Relaxed structures from a DFT study of As on O's site at the threading screw (c-type) dislocation in ZnO (P63mc)

They can include metastable forms and reference structures, such as a clean host or a free molecule. Learned potentials proposed many of the starting structures, and made any amorphous part.

The defect in the dipole's cell (AsO335Zn336), relaxed in r2SCAN:
672
Lattice="17.7143 -19.567 2.6031 20.9673 19.567 -2.603 0 0 10.4225" pbc="T T T"
O 27.659 12.116 -1.492
O 18.032 12.137 -1.372
O 21.24 12.128 -1.252
O 24.455 12.131 -1.293
O 16.415 14.942 -1.329
O 22.858 14.946 -1.089
O 19.632 14.953 -1.124
Zn 14.751 10.262 -1.048
Zn 27.704 10.237 -0.917
Zn 16.385 7.496 -0.848
Zn 26.069 7.452 -0.782
Zn 17.994 10.258 -0.779
Zn 16.367 13.027 -0.829
O 21.25 17.75 -0.816
Zn 19.596 7.452 -0.664
Zn 21.226 10.245 -0.668
Zn 24.463 10.249 -0.714
Zn 26.102 13.037 -0.702
Zn 17.971 4.663 -0.577
Zn 22.837 7.45 -0.642
Zn 19.616 13.043 -0.622
Zn 22.857 13.04 -0.584
Zn 21.206 4.666 -0.479
Zn 24.454 4.654 -0.542
Zn 17.986 15.816 -0.487
Zn 21.244 15.825 -0.379
Zn 19.591 1.888 -0.234
Zn 22.815 1.888 -0.22
O 5.145 4.655 -0.114
Zn 1.914 0.896 0.101
Zn 5.142 0.888 0.095
Zn 37.366 0.894 0.149
O 32.44 1.904 0.111
O 8.312 4.787 0.082
Zn 14.573 -0.888 0.177
Zn 27.53 -0.857 0.248
Zn 8.332 0.845 0.185
O 9.772 2.143 0.169
O 34.095 4.671 0.202
Zn 34.146 0.849 0.278
O 9.997 7.477 0.42
Zn 16.335 -3.667 0.509
Zn 6.745 3.666 0.496
Zn 26.03 -3.674 0.552
O 11.65 4.665 0.604
O 11.601 10.285 0.575
O 30.978 -4.628 0.729
Zn 11.538 1.547 0.75
O 30.833 4.639 0.694
Zn 13.126 -3.593 0.849
O 13.214 7.488 0.792
Zn 30.606 -1.359 0.917
Zn 9.835 3.935 0.925
Zn 8.288 6.59 0.855
O 29.246 7.439 0.908
O 14.809 10.299 0.933
Zn 27.595 -6.58 0.95
Zn 29.141 -3.947 0.987
Zn 32.564 3.745 0.95
O 8.29 -4.624 1.087
O 29.3 1.813 1.13
O 13.442 2.007 1.075
O 14.827 4.711 1.141
O 16.419 7.487 1.131
O 27.637 10.236 1.063
O 16.414 13.112 1.147
Zn 11.57 -6.509 1.236
O 9.967 -1.723 1.204
O 27.605 4.641 1.175
Zn 11.541 6.541 1.22
O 26.016 7.445 1.195
O 18.019 10.288 1.198
Zn 31.107 1.206 1.289
Zn 30.92 6.504 1.34
O 19.602 7.446 1.314
O 22.816 7.443 1.338
O 21.222 10.265 1.31
O 24.429 10.27 1.264
O 26.05 13.084 1.279
Zn 9.956 -9.331 1.374
Zn 30.861 -6.503 1.363
O 5.116 -4.622 1.407
O 32.532 -1.849 1.379
O 17.978 4.621 1.402
O 24.421 4.616 1.441
Zn 13.137 9.356 1.396
O 19.631 13.089 1.355
O 22.837 13.081 1.393
Zn 9.982 -3.699 1.505
O 21.195 4.625 1.501
Zn 29.308 9.309 1.533
O 18.036 15.899 1.489
Zn 8.359 -6.519 1.611
O 6.732 -1.818 1.579
O 26.075 1.801 1.636
Zn 29.291 3.742 1.571
Zn 14.736 12.157 1.574
O 21.243 15.886 1.598
O 3.522 -1.818 1.746
O 35.714 -1.803 1.749
O 16.337 1.775 1.664
O 19.57 1.813 1.746
Zn 13.143 3.835 1.658
Zn 27.681 6.538 1.707
Zn 14.748 6.599 1.661
Zn 16.361 9.362 1.717
Zn 27.677 12.074 1.749
Zn 32.437 -3.773 1.8
O 22.816 1.815 1.759
Zn 26.063 9.315 1.803
Zn 17.961 6.527 1.908
Zn 24.444 6.521 1.949
Zn 19.592 9.326 1.9
Zn 22.835 9.321 1.932
Zn 17.982 12.138 1.859
Zn 24.465 12.119 1.941
Zn 16.361 14.933 1.878
Zn 6.775 -3.747 2.006
Zn 16.322 3.727 1.996
Zn 26.068 3.733 2.05
Zn 21.202 6.529 2.011
Zn 21.226 12.114 1.981
O 17.906 -0.993 2.075
O 21.174 -0.977 2.068
O 24.431 -0.98 2.102
O 1.915 0.973 2.082
O 5.162 0.979 2.082
O 37.364 0.975 2.129
Zn 19.619 14.903 2.112
Zn 22.86 14.901 2.144
Zn 3.526 -3.742 2.18
O 14.548 -1.049 2.207
O 27.649 -0.997 2.24
O 8.374 1.01 2.185
Zn 19.565 3.738 2.179
Zn 22.814 3.738 2.193
Zn 8.282 -0.928 2.273
Zn 11.075 -0.643 2.25
Zn 27.705 0.945 2.297
Zn 14.615 0.96 2.285
O 34.157 0.987 2.257
O 19.612 -14.913 2.435
O 19.567 -3.756 2.355
O 22.824 -3.751 2.379
Zn 5.15 -0.961 2.443
Zn 34.065 -0.989 2.447
Zn 21.262 17.683 2.41
O 16.356 -14.915 2.533
O 21.202 -6.528 2.545
O 16.315 -3.759 2.487
O 26.087 -3.744 2.541
Zn 1.915 -0.956 2.498
Zn 37.347 -0.961 2.512
Zn 17.942 0.946 2.45
Zn 21.19 0.952 2.482
Zn 24.454 0.96 2.46
O 6.767 3.757 2.487
O 17.979 -12.132 2.623
O 21.222 -12.118 2.595
O 19.592 -9.327 2.629
O 17.963 -6.535 2.597
O 24.455 -6.528 2.65
O 24.433 -12.072 2.717
O 16.357 -9.346 2.744
O 22.823 -9.303 2.666
O 11.55 1.12 2.689
O 14.738 -12.118 2.806
O 14.725 -6.584 2.803
O 13.078 -3.806 2.836
Zn 16.277 -1.811 2.84
Zn 19.545 -1.832 2.79
Zn 22.793 -1.826 2.813
Zn 3.539 1.827 2.808
O 8.356 6.575 2.831
O 26.076 -9.323 2.861
O 27.683 -6.544 2.925
O 29.314 -3.83 2.936
Zn 6.744 1.827 2.911
O 32.438 3.677 2.938
O 9.958 3.856 2.876
Zn 18.007 -15.883 3.015
Zn 21.232 -15.889 2.991
O 13.108 -9.335 3.008
Zn 26.001 -1.807 2.959
Zn 35.799 1.813 2.957
O 11.486 -12.133 3.124
Zn 17.966 -4.627 3.109
Zn 21.19 -4.624 3.053
Zn 24.422 -4.62 3.142
Zn 5.12 4.635 3.107
Zn 14.789 -15.899 3.187
Zn 19.613 -13.083 3.178
Zn 22.823 -13.082 3.226
Zn 19.594 -7.444 3.218
Zn 22.806 -7.423 3.25
O 11.496 -6.522 3.216
Zn 29.097 -1.918 3.24
As 31.107 -0.269 3.241
Zn 9.829 1.925 3.212
O 11.604 6.509 3.202
Zn 16.39 -13.082 3.281
Zn 18.001 -10.275 3.293
Zn 21.209 -10.26 3.258
Zn 16.394 -7.467 3.34
O 30.934 -6.448 3.347
Zn 14.773 -4.684 3.306
Zn 32.698 1.792 3.347
O 30.849 6.446 3.323
Zn 24.404 -10.225 3.383
O 9.89 -9.326 3.354
Zn 26.01 -7.446 3.443
Zn 13.193 -1.945 3.402
Zn 34.143 4.618 3.416
Zn 8.264 4.69 3.389
O 13.208 9.311 3.375
Zn 13.178 -13.054 3.537
Zn 14.781 -10.261 3.48
Zn 27.59 -4.654 3.461
O 9.777 -3.846 3.474
O 29.255 9.286 3.514
Zn 27.647 -10.222 3.646
Zn 13.172 -7.464 3.637
O 8.26 -6.557 3.591
O 13.137 3.59 3.625
O 29.14 3.729 3.57
O 14.784 6.471 3.634
Zn 9.929 7.461 3.638
O 14.817 12.136 3.551
O 27.616 6.531 3.686
O 16.405 9.306 3.694
O 27.643 12.093 3.727
Zn 11.561 -10.273 3.787
Zn 29.251 -7.407 3.767
Zn 11.552 -4.636 3.81
O 32.536 -3.584 3.786
O 26.029 9.315 3.78
Zn 11.539 10.273 3.81
O 18.022 12.131 3.836
Zn 30.902 4.568 3.906
Zn 11.479 4.654 3.857
O 17.99 6.477 3.886
O 24.415 6.491 3.929
O 19.614 9.305 3.878
O 22.829 9.31 3.91
O 24.452 12.138 3.918
O 16.43 14.966 3.854
Zn 9.958 -7.468 4.005
Zn 30.818 -4.59 3.997
O 6.696 -3.651 3.995
O 11.353 -1.372 3.966
O 16.358 3.651 3.974
O 25.993 3.671 4.037
O 21.203 6.495 3.988
Zn 13.121 7.457 4.04
O 21.237 12.127 3.96
Zn 29.317 7.422 4.129
O 19.637 14.946 4.093
O 22.864 14.949 4.124
O 3.487 -3.679 4.16
O 19.568 3.685 4.156
O 22.782 3.69 4.171
Zn 14.745 10.263 4.164
Zn 9.57 -2.149 4.34
O 8.199 -0.789 4.254
O 14.594 0.837 4.282
O 27.326 0.787 4.29
Zn 12.755 1.731 4.349
Zn 14.678 4.621 4.332
Zn 27.698 10.215 4.303
Zn 8.288 -4.772 4.371
O 5.089 -0.877 4.421
O 30.094 0.669 4.38
O 17.904 0.888 4.426
O 24.297 0.872 4.435
Zn 28.728 2.086 4.448
Zn 27.613 4.733 4.419
Zn 16.34 7.448 4.359
Zn 26.045 7.469 4.434
Zn 17.974 10.249 4.426
Zn 16.363 13.053 4.363
O 21.273 17.75 4.391
O 1.894 -0.887 4.476
O 37.368 -0.879 4.49
O 34.179 -0.846 4.459
O 21.13 0.891 4.458
Zn 19.571 7.449 4.543
Zn 21.213 10.244 4.543
Zn 24.453 10.258 4.498
Zn 26.099 13.045 4.511
Zn 5.125 -4.661 4.634
Zn 17.917 4.651 4.636
Zn 22.817 7.456 4.571
Zn 19.608 13.034 4.588
Zn 22.852 13.042 4.628
Zn 32.471 -1.822 4.675
Zn 21.168 4.67 4.731
Zn 24.407 4.671 4.673
Zn 17.991 15.807 4.731
O 16.333 -1.884 4.828
O 19.566 -1.882 4.77
O 22.811 -1.884 4.793
O 3.55 1.877 4.789
Zn 16.216 1.86 4.791
Zn 21.248 15.825 4.828
Zn 6.704 -1.875 4.905
O 26.073 -1.876 4.938
Zn 35.756 -1.896 4.948
O 6.845 1.867 4.895
Zn 25.873 1.899 4.931
O 35.696 1.882 4.942
O 17.985 -15.814 4.996
O 21.235 -15.818 4.971
O 21.205 -4.655 5.033
Zn 3.509 -1.886 4.985
Zn 19.509 1.885 4.966
Zn 22.726 1.893 4.989
O 17.954 -4.66 5.088
O 24.47 -4.654 5.124
O 10.175 1.89 5.143
O 5.171 4.647 5.089
O 14.732 -15.822 5.167
O 19.607 -13.037 5.156
O 22.844 -13.028 5.206
O 21.219 -10.236 5.236
O 19.591 -7.448 5.197
O 22.838 -7.432 5.229
O 29.29 -1.973 5.156
O 16.354 -13.038 5.26
O 17.986 -10.263 5.27
O 16.376 -7.502 5.317
O 14.786 -4.789 5.285
Zn 17.956 -0.889 5.298
Zn 21.184 -0.898 5.296
Zn 24.42 -0.888 5.338
Zn 1.924 0.902 5.314
Zn 5.181 0.893 5.312
O 32.478 1.965 5.315
Zn 18.03 -17.735 5.437
O 24.453 -10.222 5.359
O 26.08 -7.454 5.419
O 27.72 -4.68 5.428
O 13.326 -2.142 5.375
Zn 27.74 -0.869 5.406
Zn 14.769 -0.846 5.393
Zn 8.521 0.886 5.392
Zn 37.361 0.893 5.367
O 8.422 4.66 5.359
O 34.085 4.688 5.393
O 13.107 -13.058 5.515
O 14.728 -10.261 5.459
Zn 34.122 0.863 5.521
O 27.709 -10.236 5.624
O 13.1 -7.479 5.62
Zn 19.585 -3.682 5.588
Zn 22.821 -3.687 5.605
O 10.009 7.461 5.617
Zn 19.621 -14.937 5.668
O 29.342 -7.441 5.747
Zn 16.355 -3.669 5.699
Zn 6.762 3.665 5.728
Zn 16.396 -14.939 5.763
Zn 21.215 -12.115 5.827
O 11.495 -10.29 5.768
Zn 17.987 -6.489 5.825
Zn 21.204 -6.481 5.78
O 11.449 -4.662 5.807
Zn 26.055 -3.67 5.769
O 11.639 4.66 5.829
O 11.6 10.267 5.789
Zn 18.004 -12.138 5.858
Zn 19.602 -9.302 5.862
Zn 22.81 -9.283 5.904
Zn 24.432 -6.476 5.886
O 30.793 4.613 5.898
Zn 14.779 -12.139 6.035
Zn 24.405 -12.092 5.966
Zn 16.398 -9.349 5.981
O 9.884 -7.481 5.988
O 30.973 -4.612 5.97
Zn 11.561 -1.544 5.957
Zn 8.342 6.502 6.049
O 13.202 7.463 6.016
Zn 26.035 -9.305 6.094
Zn 14.809 -6.591 6.057
Zn 27.648 -6.506 6.146
Zn 13.265 -3.934 6.129
Zn 30.747 1.43 6.084
Zn 9.971 3.593 6.066
O 29.24 7.455 6.111
O 14.806 10.277 6.142
Zn 13.163 -9.346 6.239
Zn 29.245 -3.606 6.164
Zn 32.564 3.769 6.183
O 8.271 -4.705 6.346
O 9.656 -2.005 6.283
O 14.803 4.628 6.304
O 16.401 7.457 6.335
O 27.653 10.277 6.282
O 16.44 13.048 6.342
Zn 11.557 -12.161 6.359
Zn 11.558 -6.538 6.42
O 13.128 1.725 6.416
O 28.885 2.019 6.403
O 27.559 4.718 6.395
O 26.005 7.483 6.411
O 18.021 10.257 6.403
Zn 11.526 6.51 6.458
Zn 30.909 6.498 6.53
O 19.603 7.442 6.523
O 22.815 7.45 6.549
O 21.225 10.266 6.522
O 24.43 10.287 6.475
O 26.067 13.101 6.49
Zn 9.96 -9.349 6.585
Zn 30.849 -6.48 6.582
O 5.117 -4.613 6.613
O 17.973 4.628 6.618
Zn 13.138 9.333 6.605
O 19.636 13.081 6.567
O 22.846 13.088 6.606
O 32.541 -1.713 6.666
Zn 13.114 3.7 6.721
O 21.191 4.63 6.711
O 24.407 4.627 6.651
Zn 29.315 9.323 6.744
O 18.042 15.892 6.714
O 16.359 1.821 6.788
Zn 14.736 6.522 6.833
Zn 14.743 12.135 6.772
O 21.258 15.886 6.806
Zn 8.349 -6.594 6.861
Zn 9.957 -3.833 6.863
Zn 32.447 -3.725 6.93
O 6.763 -1.772 6.877
O 35.783 -1.818 6.939
O 19.559 1.821 6.947
O 25.969 1.795 6.906
Zn 29.241 3.861 6.905
Zn 27.669 6.598 6.944
Zn 16.357 9.333 6.918
O 3.534 -1.81 6.966
O 22.776 1.82 6.97
Zn 26.073 9.355 7.018
Zn 17.959 6.534 7.117
Zn 19.601 9.318 7.112
Zn 22.843 9.328 7.142
Zn 18.004 12.098 7.071
Zn 16.421 14.834 7.113
Zn 6.776 -3.724 7.206
Zn 16.319 3.748 7.219
Zn 21.204 6.532 7.222
Zn 24.445 6.531 7.163
Zn 21.239 12.115 7.192
Zn 24.482 12.137 7.151
O 17.938 -0.981 7.286
O 21.191 -0.977 7.28
O 24.453 -0.988 7.324
O 1.919 0.978 7.296
O 5.19 0.993 7.295
O 37.338 0.98 7.35
Zn 26.058 3.74 7.254
Zn 19.64 14.896 7.318
O 17.997 -17.685 7.417
Zn 3.531 -3.737 7.398
O 14.725 -1.01 7.393
O 8.549 1.049 7.423
Zn 19.564 3.743 7.384
Zn 22.808 3.742 7.406
Zn 22.881 14.909 7.354
O 27.813 -1.055 7.471
Zn 8.487 -0.961 7.498
Zn 12.021 0.645 7.462
Zn 14.813 0.927 7.484
Zn 27.629 0.92 7.504
O 34.063 1.018 7.514
O 19.621 -14.915 7.647
O 19.58 -3.755 7.569
O 22.832 -3.762 7.586
Zn 17.94 0.958 7.649
Zn 21.293 17.678 7.629
O 16.359 -14.911 7.743
O 16.332 -3.76 7.69
Zn 1.929 -0.951 7.715
Zn 37.391 -0.957 7.732
Zn 5.163 -0.946 7.67
Zn 34.236 -0.94 7.655
Zn 31.415 -0.611 7.675
Zn 24.377 0.946 7.703
Zn 21.162 0.95 7.698
O 6.782 3.757 7.706
O 17.984 -12.134 7.836
O 21.235 -12.127 7.806
O 19.598 -9.334 7.841
O 17.968 -6.543 7.805
O 21.21 -6.538 7.758
O 26.087 -3.763 7.751
O 24.473 -12.121 7.94
O 22.838 -9.324 7.88
O 24.457 -6.535 7.865
O 11.548 -1.119 7.897
O 14.737 -12.115 8.013
O 16.36 -9.348 7.958
O 14.743 -6.577 8.033
Zn 19.567 -1.832 8.005
Zn 22.807 -1.84 8.017
O 30.853 1.163 8.041
Zn 3.555 1.834 8.01
O 8.37 6.58 8.024
O 26.08 -9.336 8.069
O 27.696 -6.564 8.121
O 13.141 -3.856 8.08
Zn 16.357 -1.83 8.115
Zn 26.072 -1.819 8.091
Zn 6.822 1.81 8.058
O 10.02 3.806 8.054
Zn 18.009 -15.878 8.225
Zn 21.246 -15.885 8.2
O 13.106 -9.332 8.218
O 29.336 -3.77 8.156
Zn 35.763 1.839 8.155
O 32.494 3.81 8.163
O 11.481 -12.129 8.339
Zn 17.983 -4.637 8.31
Zn 21.201 -4.633 8.265
Zn 5.133 4.624 8.329
Zn 14.779 -15.883 8.382
Zn 19.619 -13.084 8.391
Zn 22.835 -13.091 8.441
Zn 19.601 -7.451 8.429
O 11.495 -6.506 8.402
Zn 24.427 -4.626 8.364
Zn 13.269 -1.925 8.418
O 11.601 6.522 8.438
Zn 16.39 -13.079 8.493
Zn 18.006 -10.279 8.508
Zn 21.215 -10.268 8.47
Zn 22.814 -7.44 8.46
Zn 32.598 1.908 8.543
Zn 8.325 4.681 8.526
O 30.851 6.49 8.513
Zn 24.422 -10.261 8.588
O 9.893 -9.303 8.565
Zn 16.409 -7.476 8.565
Zn 26.02 -7.454 8.641
O 30.925 -6.479 8.564
Zn 14.835 -4.69 8.593
Zn 27.626 -4.663 8.6
Zn 9.906 1.945 8.618
Zn 34.198 4.669 8.643
O 13.209 9.326 8.585
Zn 14.779 -10.26 8.691
Zn 29.171 -1.906 8.687
O 13.319 3.846 8.69
O 29.255 9.293 8.723
Zn 13.178 -13.047 8.75
Zn 13.169 -7.459 8.837
O 8.312 -6.464 8.835
O 9.96 -3.586 8.831
O 14.836 6.559 8.814
O 14.825 12.131 8.754
Zn 27.646 -10.245 8.854
O 32.627 -3.763 8.895
O 29.247 3.671 8.875
O 27.642 6.492 8.919
Zn 9.925 7.459 8.86
O 16.424 9.338 8.898
Zn 11.557 -10.266 9.001
Zn 29.246 -7.427 8.986
Zn 11.545 4.637 9.029
O 26.043 9.307 8.994
Zn 11.535 10.265 9.018
Zn 11.619 -4.651 9.061
Zn 30.953 4.634 9.129
O 18.01 6.488 9.099
O 24.432 6.48 9.141
O 19.626 9.306 9.091
O 22.837 9.306 9.121
Zn 9.976 -7.449 9.238
Zn 30.852 -4.605 9.158
O 6.733 -3.647 9.184
O 11.744 1.369 9.181
O 16.399 3.653 9.209
O 26.037 3.663 9.236
O 21.22 6.491 9.2
Zn 13.138 7.468 9.232
Zn 29.32 7.434 9.35
O 3.514 -3.679 9.375
O 31.003 -1.27 9.382
O 19.606 3.682 9.363
O 22.818 3.684 9.384
Zn 8.417 -4.614 9.537
O 8.5 -0.838 9.496
O 14.897 0.789 9.465
O 27.672 0.814 9.523
Zn 29.372 1.801 9.465
Zn 6.752 -7.434 9.558
Zn 10.347 -1.729 9.561
O 5.178 -0.89 9.645
O 34.223 -0.85 9.635
O 18.007 0.878 9.628
Zn 13.527 2.149 9.554
Zn 27.687 4.657 9.62
Zn 14.808 4.773 9.589
O 1.929 -0.897 9.693
O 37.39 -0.887 9.709
O 21.205 0.893 9.675
O 24.428 0.89 9.678
Zn 5.172 -4.641 9.847
Zn 32.749 -2.091 9.844
Zn 6.876 -1.857 10.004
O 19.535 -1.879 9.986
O 22.782 -1.887 9.997
O 3.527 1.878 9.99
O 6.763 1.881 10.046
O 16.247 -1.869 10.099
O 26.002 -1.898 10.079
Zn 16.394 1.876 10.115
Zn 26.088 1.876 10.07
O 35.707 1.885 10.134
O 17.992 -15.81 10.205
O 21.243 -15.811 10.179
O 21.184 -4.654 10.244
Zn 3.569 -1.881 10.188
Zn 35.798 -1.91 10.196
O 17.923 -4.651 10.292
O 24.44 -4.658 10.344
O 12.917 -1.89 10.349
O 14.745 -15.803 10.363
O 19.604 -13.032 10.368
O 22.841 -13.038 10.418
O 21.209 -10.238 10.447
O 19.573 -7.442 10.408
O 22.819 -7.438 10.438
O 16.359 -13.029 10.471
O 17.972 -10.243 10.484
O 16.336 -7.45 10.54
Zn 17.911 -0.893 10.515
Zn 21.159 -0.9 10.509
Zn 24.38 -0.894 10.54
Zn 18.023 -17.731 10.64
O 24.437 -10.238 10.563
O 26.041 -7.492 10.619
O 27.614 -4.784 10.578
O 14.673 -4.661 10.562
O 13.127 -13.015 10.727
O 14.729 -10.236 10.668
O 28.99 -2.15 10.653
O 27.702 -10.238 10.836
O 13.086 -7.461 10.816
Zn 19.564 -3.682 10.798
Zn 22.798 -3.685 10.822
Zn 19.628 -14.934 10.878
Zn 16.409 -14.931 10.974
Zn 21.217 -12.118 11.039
O 11.496 -10.265 10.979
O 29.327 -7.44 10.971
Zn 17.974 -6.477 11.042
Zn 21.191 -6.481 10.99
O 11.456 -4.659 11.033
Zn 18.005 -12.122 11.068
Zn 19.597 -9.297 11.074
Zn 22.805 -9.289 11.11
Zn 24.415 -6.485 11.092
Zn 24.412 -12.111 11.163
Zn 16.387 -9.307 11.19
O 9.893 -7.46 11.214
Zn 14.798 -12.109 11.25
Zn 26.015 -9.334 11.305
Zn 14.754 -6.501 11.252
Zn 13.164 -9.319 11.45
Zn 11.563 -12.136 11.563
O 17.998 -17.685 12.619
